crystal  symmetry  theory  electron effective mass m* [m_e]
rhombohedral SrCo(SeO4)2  R-3, no. 148  r2SCAN+U  0.51
Rb3VBr7  Cm  r2SCAN+U+rVV10  2.60
Ruddlesden-Popper Ba3Zr2S7  I4/mmm, no. 139  r2SCAN+rVV10  0.30
SrHfS3  C2/m  r2SCAN  0.78